Simulation summary

With HSE06 on r²SCAN geometries, we obtain for an O atom (bonded to 1 In, 1 Ga and 2 Zn at 1.85 to 2.11 Å) in reduced-density amorphous InGaZnO4 (ρ = 5.24 g cm⁻³) (defect-free, melt-quenched sample 1) (remark: such values missed their lab check; a learned potential made the glass) a C_Q(¹⁷O) of 3.12 MHz.